DFT results

The point defect Sb_Ge (site 4 of 6) in monoclinic Ge11Sn (space group No. 5) (1 in 22) was studied in r²SCAN+SOC, where its calculated widest gap near the Fermi level equals 0.276 eV and its calculated gap between filled and empty levels equals 0.000 eV.
S substituting for O in Al2CO (space group I-42d) (1 in 8) was studied in HSE06, where its calculated widest gap near the Fermi level equals 2.281 eV and its calculated gap between filled and empty levels equals 2.281 eV.